Simulation summary

compound, symmetry, system, method, result
half-Heusler ScPdBi, F-43m, "neutral Pd vacancy, Pd-rich", r²SCAN, ΔE_f without atomic relaxation 1.74 eV; change in net magnetic moment 0.0 μ_B
zeta phase FeZn₁₃, -, "(001)-oriented surface, Zn termination above 2 Zn and, on the other side, Zn termination above Zn", r²SCAN, average surface energy 1.15 J m-2; azimuthally averaged mean surface stress (tensile > 0) 1.6 N/m
triclinic Na₂B₁₂I₁₂, "P-1, triclinic", "V_B defect, site multiplicity 2, Wyckoff letter i, coordinates 0.31, 0.52, 0.04", r²SCAN+rVV10 with HSE06 band edges, number of unpaired spins in charge state +1 0.00; number of unpaired spins in charge state 0 1; number of unpaired spins in charge state -1 0.00
Cs2GeCl6, Fm-3m, "(111) surface, ending in Cs over 3 Cl, from the bulk band edges", HSE, ionisation energy 7.4 eV